DFT results

Na2TiMoO6 (space group R3) by revPBE (remark: doubtful: it includes the strain energy of another functional's geometry) -> E_form -2.13 eV/atom
Cd2HgS2Se (space group #156) by PBE+D3 (remark: doubtful: it includes the strain energy of another functional's geometry) -> E_form -0.50 eV/atom
keatite (SiO2) by MACE-MPA-0 (machine-learned potential) -> E_form -2.97 eV/atom; vs experimental value: SiO2 (α-tridymite): formation enthalpy = -909.06 kJ/mol (298 K)
AlGa (space group #166) by rSCAN (remark: doubtful: it includes the strain energy of another functional's geometry) -> E_form 0.09 eV/atom
Cr3Ag3SeS2Te3 (space group #8) by DFT-LDA -> E_form -0.13 eV/atom
SnSi7GeC7 (space group #160) by DFT-LDA -> E_form 0.21 eV/atom
SbAsP2 (space group #1) by PBE+D3(BJ) -> E_form 0.09 eV/atom
Ga2TeSe (space group #156), freestanding sheet, layer number N = 1 by r²SCAN+D3(BJ) (remark: doubtful: it includes the strain energy of another functional's geometry) -> E_form -0.47 eV/atom